SrZnSi in Pnma by DFT (PBEsol) -> volume 21.2 Å³ per atom
ZnSiO₃ in Pmma by r2SCAN meta-GGA -> calculated smallest direct gap 3.286 eV
Hg3PdGa2Al3 in P-62m by DFT-LDA -> calculated band gap 0.00 eV
C₁₀F₈ in P2₁/c, at 1 GPa by rVV10 (remark: without LO-TO splitting) -> highest zone-center phonon frequency 1634 cm⁻¹
TaPt₂Se₃Te₃ in P3m1, on the lattice of VPt2Se3Te3 by DFT-LDA -> density of states within about 0.2 eV of the Fermi level 0.468 states/eV per atom
Co₂AlInO₈ in P1̄, spins ferromagnetic by DFT (PBEsol) -> density of states within about 0.4 eV of the Fermi level 0.527 states/eV per atom, spin polarisation near the Fermi level -53.85 %, largest spin moment on one atom 0.951 μB
Hf₅PbSe₈ in C2/m by r2SCAN meta-GGA -> density of states within about 0.4 eV of the Fermi level 0.427 states/eV per atom
9R-ZnS by rVV10 -> hole mass (harmonic mean over directions) 0.418 m_e [measured: ZnS (phase not stated): hole mass = 0.58 m_e (300 K, zincblende and wurtzite not distinguished)]
Cr₂C in Fddd, -4.5% biaxial strain in the (001) plane by MACE-MPA-0 (machine-learned potential) -> energy relative to the unstrained cell 90.29 meV/atom, mean in-plane stress, positive in tension -38.76 GPa
kyanite (Al₂SiO₅), +2% biaxial strain in the (001) plane, other dimensions held by r2SCAN meta-GGA (remark: doubtful: a label or description may not fit the structure that was computed) -> hole mass (harmonic mean over directions) 2.719 m_e, energy relative to the unstrained cell 9.402 meV/atom, mean in-plane stress, positive in tension 8.362 GPa
ScAl₅B₂N₈ in P3m1 by r2SCAN meta-GGA -> volume 9.8 Å³ per atom
KYV2O7 in P4/mmm by PBE+U -> largest spin moment on one atom 0.000 μB
Y₂AuMg in Fm3̄m, on the lattice of Y2AuZn by PET-MAD-S 1.6 (machine-learned potential) -> shear modulus (Hill average) 25.48 GPa, Young's modulus (Hill average) 69.16 GPa, elastic constant C11 94.44 GPa, elastic constant C12 73.73 GPa, elastic constant C44 45.82 GPa, Poisson's ratio (Hill average) 0.357
CIF₃ in Cmc2₁, -0.75% biaxial strain in the (010) plane by PBEsol+D3 -> volume 18.4 Å³ per atom
Mg₄Pd₂GaAl in P6̄ by r2SCAN meta-GGA -> calculated band gap 0.00 eV
HfTiNi2Si2 in Amm2, -1.5% biaxial strain in the (001) plane by DFT-LDA -> density of states within about 0.2 eV of the Fermi level 0.541 states/eV per atom
VZrPt₂S₈ in P3m1 by r2SCAN+D3(BJ) -> density of states within about 0.4 eV of the Fermi level 0.269 states/eV per atom, spin polarisation near the Fermi level 68.39 %, largest spin moment on one atom 1.393 μB
RbTiSe2 in C2/c by r2SCAN meta-GGA (remark: doubtful) -> hole mass (harmonic mean over directions) 3.982 m_e
Ta5Mn4Ir in P4/mmm by HSE06 hybrid DFT -> volume 14.5 Å³ per atom
Mn₂Fe₄SiGe in P4/mmm by r2SCAN meta-GGA (remark: doubtful: it relaxed to a cell whose proportions differ from the given one's by over 8%) -> bulk modulus 157 GPa
BaLi2Ga in R-3m by vdW-DF-C09 -> bulk modulus 22 GPa
LaTlSe₂ in R3̄m by DFT (PBEsol) -> elastic constant C13 29.77 GPa, elastic constant C33 58.52 GPa, elastic constant C44 26.40 GPa, Poisson's ratio (Hill average) 0.279, longitudinal speed of sound in a polycrystal 3.183 km/s, transverse speed of sound in a polycrystal 1.762 km/s
C₁₄H₂₄Pb₂ in C2/m by HSE06+D3 -> density 2.265 g/cm³, mean distance to the nearest neighbour 1.149 Å, lattice constant a 14.61 Å, lattice constant b 10.99 Å, lattice constant c 5.836 Å, β of the conventional cell 108.2 °
NaLi₂Rh₃S₆ in R3̄, +1.6% uniaxial strain along [0001] by r2SCAN meta-GGA -> hole mass (harmonic mean over directions) 1.358 m_e, energy relative to the unstrained cell 1.046 meV/atom, uniaxial stress, positive in tension 1.261 GPa